DFT results

zinc-blende gallium arsenide, Fe_i defect, charge +1, spin 3/2, about C3v symmetry, nucleus: Ga with 4 As at 2.39 to 2.50 Å and 1 Fe at 2.62 Å, 2.62 Å from the atom with the most spin
functional: DD-PBE0 on HSE06 geometries
remark: the isotropic part lacks core polarization
gallium-69 contact hyperfine constant: -18.5 MHz
dipolar hyperfine coupling T(⁶⁹Ga) (A∥ = A_iso + 2T): -0.50 MHz

reaction Rh(CH2CHCHCH2)(Cp)* → Rh(cyclo[CCHCHCHCH])(CH2CHCHCH2)* + H* on Rh(211) precovered with 7.9 O per nm², 1.78 nm² cell
functional: r²SCAN+rVV10//rev-vdW-DF2
remark: the same calculation in rev-vdW-DF2 missed its lab check on clean surfaces' barriers; the surface itself rearranges; the layer rearranges into a higher form than its reference, and a lower one may exist; the slab's lower magnetic state isn't used
barrier height from the adsorbed reactant to the transition state: 0.75 eV
transition-state energy referenced to the vapor-phase reactant: -1.57 eV
ΔE_a,app (covered − clean), with gas-phase reference states: 2.30 eV

the reaction SiH3CH3* → CH3* + SiH3* on Si-terminated C54-TiSi2(111) precovered with 10.3 Cl per nm², 1.36 nm² cell
functional: rev-vdW-DF2
remark: the layer has a lower arrangement that the search missed; the barrier may be too high, as the path starts above the reactants' lowest state; the surface itself rearranges; counts from the reactant's rearranged layer; the top may be too high, as its layer is in a higher form than the reactant's; may include a further rebuilding of the surface
length of the breaking C-Si bond in the transition state: 2.42 Å
magnitude of the imaginary frequency at the transition state in the rigid-slab approximation: 350 cm⁻¹
net adsorbate charge at the transition state from Bader analysis: -0.13 e
change in forward activation energy on including zero-point energy: -0.01 eV

an extra Pt atom in amorphous Ni55W45, relaxed from the largest voids, mean over sites
functional: PBEsol on r²SCAN geometries
remark: not checked against measurements; a learned potential made the glass; other atoms move most in some hops
solution energy at the saddle point of the lowest-barrier hop, relative to bulk Pt: 1.68 eV

N2H4 on CO-precovered Mo(110) (12.5 CO/nm²), 1.12 nm² cell
functional: rev-vdW-DF2
total net Bader charge summed over the adsorbate atoms: 0.25 e
work function shift upon adsorption: -0.24 eV
top harmonic vibrational frequency of the adsorbed species: 3328 cm⁻¹

monoclinic hafnium oxide (space group P2_1/c), nearest-neighbor Si_Hf–Ta_Hf pair, charge 0, spin 1/2, about C1 symmetry, nucleus: Ta with 7 O at 1.97 to 2.24 Å, part of the defect, 4.0 Å from the atom with the most spin
functional: DD-PBE0 on HSE06 geometries
remark: transition-metal guests' couplings missed their lab check; the isotropic part lacks core polarization
anisotropic hf constant b(¹⁸¹Ta) (defined by A∥ = a + 2b): 1.27 MHz

θ-alumina (space group C2/m), nearest-neighbor Hf_Al–Mg_Al pair, charge +1, spin 1/2, on the Al site with 6 O at a mean 1.93 Å and the Al site with 6 O at a mean 1.93 Å, about C1 symmetry, nucleus: Al with 6 O at 1.87 to 1.96 Å, 1.96 Å from the atom with the most spin
functional: PBEsol on HSE06 geometries
remark: HSE06, which gave the structure, may spread the hole too far
²⁷Al quadrupolar coupling constant: 2.47 MHz
site spin magnetisation (Voronoi-cell integration): -0.004 electrons

interstitially incorporated Ca in amorphous La2Si2O7, charge +2, Fermi level at mid-gap, mean over cells' lowest sites
functional: DD-PBE0 on r²SCAN geometries
remark: not checked against measurements; a learned potential made the glass
insertion energy relative to an isolated Ca atom: -6.29 eV

amorphous In-Ga oxide (In:Ga = 1:1), In atom (bonded to 6 O; 2.66 Å from the defect) at an O vacancy (charge +2; the missing O was bonded to 1 In and 3 Ga; nearest metals Ga at 2.2 Å, Ga at 2.3 Å, Ga at 2.3 Å, In at 2.7 Å and Ga at 3.0 Å)
functional: HSE06 on r²SCAN geometries
remark: such values missed their lab check, which had only other elements; a learned potential made the glass
QCC C_Q for In-115: 285 MHz

amorphous GaZnO_x (Ga/Zn = 1/1), O atom (bonded to 1 Ga and 3 Zn at 1.85 to 2.16 Å), defect-free, quenched sample 8
functional: HSE06 on r²SCAN geometries
remark: such values missed their lab check; a learned potential made the glass
C_Q(¹⁷O): 2.88 MHz

bare tetragonal SrTiO3(001), SrO-ended, ordered monolayer of the phosphonic acid C12H27O3P (R-PO(OH)2 → RPO3H* + H*, R = dodecyl, H* on a surface anion), 3.3 molecules per nm², 1 per cell
functional: rev-vdW-DF2
remark: protons moved, so the layer isn't quite the equation's product; includes a rearrangement of the surface
number of gauche dihedrals in the tail chains: 0 per cell
avg. no. of bonds to substrate: 5 per molecule
avg. bond length, adsorbate O to substrate Sr: 2.66 Å

Ga vacancy with added 2 H near the interface of pseudomorphic Al0.25Ga0.75N on GaN(0001), 4.2 Å into the Al0.25Ga0.75N from interface 1, the Ga face, (0001), of GaN against Al0.25Ga0.75N
functional: HSE06
remark: one site in one model; the defect moves or rebonds away from this site; a broken-symmetry spin state; not checked against measurements
binding energy (positive if bound) relative to 2 separate atoms of interstitial H 5.0 Å into the Al0.25Ga0.75N (Fermi level at the VBM of GaN): 1.76 eV

amorphous In2O3, O atom (bonded to 3 In; to 4 In without the defect; 2.71 Å from the defect) at interstitial H (charge -1; as a hydroxyl; nearest metals In at 2.6 Å, In at 2.7 Å, In at 2.7 Å, In at 2.8 Å and In at 2.9 Å)
functional: r²SCAN
remark: not checked against measurements; a learned potential made the glass; it may ionize in a larger cell; metals trap two of the electrons, and in HSE06 such forms are almost never as stable as charge +1; includes a lasting rearrangement of the glass; without the cell's charged background, about 0.2 eV higher per unit of positive charge; with the core hole its sign may differ
ΔE_B(O 1s, initial state) with respect to the pristine-film O average: -0.25 eV
change in the atom's initial-state O 1s binding energy on introducing the defect: -0.44 eV

pristine Al(111), Cl atom (bonded to Ta; Cl-Ta 2.37 Å) of intact adsorbed TaCl5, coverage 0.91 per nm²
functional: r²SCAN on r²SCAN+rVV10 geometries
remark: a charge-transfer final state, so the main line may lie higher
Cl Bader charge (core-hole state, incl. hole charge): 0.01 e
adsorbate Bader electron gain in the core-hole state (overstates charge transfer): 1.07

tetragonal α-cristobalite SiO2(101) with 4.9 singly hydroxylated Si per nm², one impact of a neutral 25 eV Ar atom, incident along the normal, on a line that passes 0.60 Å from H 0.1 Å above the top and 1.31 Å from O 0.3 Å below the top, slab at 0 K, depths below the host's highest atom, negative above it
functional: r²SCAN molecular dynamics
remark: one trajectory, not a mean
depth of the incident particle at 1.2 fs: -2.99 Å
depth of the incident particle at 7.1 fs: -2.34 Å
depth of the incident particle at 13 fs: -1.70 Å
depth of the incident particle at 19 fs: -1.08 Å
depth of the incident particle at 22 fs: -0.79 Å
depth of the incident particle at 26 fs: -0.45 Å

fluorinated β-Ga2O3(010) with 2.9 terminal F and 8.7 μ-F per nm², C atom (in C3H9Si; bonded to 3 H and Si; one of 3 alike) of reacted SiMe3Cl (split into C3H9Si (on F) and Cl (on Ga)), coverage 0.73 per nm²
functional: PBEsol ΔSCF on r²SCAN+rVV10 geometries
remark: its lab check passed, but had no case like this; the surface is metastable, as it has a lower form; other products may be lower
C 1s BE (vs. E_vac of the adsorbate-free surface, one-point calibration to experiment): 290.06 eV